Computed values

Compound & Space group & Case & Theory & Remark & Result \\
\hline
gaseous Rh(CO)(CNMe) & - & name: carbonyl(methyl isocyanide)rhodium & B2GP-PLYP-D3(BJ)//ωB97X-D3(BJ) & not checked against measurements; a ground state's spin is unsure & first adiabatic ionization energy 7.00 eV \\
Al3Sc & Pm-3m & free-standing 1.02 nm thick (100) film, 5 atomic layers, both faces Al-terminated, with 6 F atoms/nm² adsorbed in an ordered layer on the top face, 300 K, current along [010] & PBEsol on rescaled r2SCAN geometries & not checked against measurements & width-normalized ballistic conductance at ΔE$_F$ = -0.2 eV 6.31 G₀/nm; width-normalized ballistic conductance at ΔE$_F$ = -0.1 eV 5.71 G₀/nm; width-normalized ballistic conductance at ΔE$_F$ = +0.1 eV 5.00 G₀/nm; width-normalized ballistic conductance at ΔE$_F$ = +0.2 eV 5.82 G₀/nm \\
amorphous In-Ga-Zn-O (In:Ga:Zn = 2:1:1) & - & O atom (neighbours Zn at 2.07 Å (which has 4 O), In at 2.16 Å (4 O), In at 2.21 Å (6 O), In at 2.24 Å (6 O); 3.97 Å from the defect) at an O vacancy holding one H (charge 0; as H on metal; the missing O was bonded to 3 In and 1 Zn; nearest metals In at 1.8 Å, Zn at 2.1 Å, In at 2.2 Å, In at 2.4 Å and Ga at 3.3 Å) & LAK on r2SCAN geometries & not checked against measurements; a learned potential made the glass; it may ionize in a larger cell; this form is never the stable one in HSE06 & Fermi contact coupling A$_{iso}$ of ¹⁷O -30.5 MHz; ¹⁷O hyperfine coupling A$_{xx}$ (smallest-magnitude principal value) -24.0 MHz; ¹⁷O hyperfine coupling A$_{yy}$ (intermediate-magnitude principal value) -24.0 MHz; largest-magnitude ¹⁷O A-tensor principal component -43.5 MHz \\
monoclinic P21/c-phase HfO$_2$ containing Zr on 25% of the cation sites, with the dopants filling one cation plane and then the adjacent one, normal to the polar phase's c axis & - & relaxed lattice, Hf$_{24}$Zr$_8$O$_{64}$ simulation cell & HSE06 on r2SCAN+rVV10 geometries & not checked against measurements & ΔE relative to the polar Pca2_1 phase -67.3 meV per formula unit \\
(10$\bar{1}$4) facet of NiCl$_2$ & - & reaction Ni(OCH3)* + Cl* → Ni vacancy + NiCl(OCH3)(g) at a top Ni atom (originally bonded to 5 Cl), surface area of 1.44 nm² per cell & HSE06-D3(BJ)//r2SCAN+rVV10 & not checked against measurements & E$_{des}$ of the etch product 3.55 eV \\
ordered PbZr$_{0.5}$Ti$_{0.5}$O$_3$ & R3m & arsenic at an interstitial site (As$_{i}$) & r2SCAN with HSE06 band edges & a lower state may be missing; the guest may have taken a host atom's site; the host's gap is unsure & (-/3-) thermodynamic transition level above the valence band edge 2.70 eV; (-/3-) thermodynamic transition level below the conduction band edge 1.18 eV \\
baddeleyite (ZrO$_2$) & - & fluorine at an interstitial site (F$_{i}$), total magnetic moment 1 μB for q = 0 and 0 μB for q = -1, metastable configuration at q = -1 & r2SCAN & the host also self-traps holes; from an extrapolated curve; such barriers missed their lab check, and real ones can be far lower & ΔE$_b$ for hole capture, q = -1 (classical, from potential energy curves along the configuration coordinate) 0.02 eV; Marcus activation energy for hole capture by the defect in charge state -1 0.04 eV \\
Si & - & substitutional nickel dopant (Ni$_{Si}$), charge -1, spin 1/2, about Cs symmetry, nucleus: Si with 4 Si at 2.36 to 2.39 Å, 3.86 Å from the atom with the most spin, mean of 2 alike & r2SCAN on HSE06 geometries & not the lowest state that a search found; the ground state is unsure; the isotropic part lacks core polarization & isotropic hyperfine constant a(²⁹Si) 5.51 MHz; ²⁹Si dipolar hyperfine coupling T (A∥ = a$_{iso}$ + 2T) 0.66 MHz \\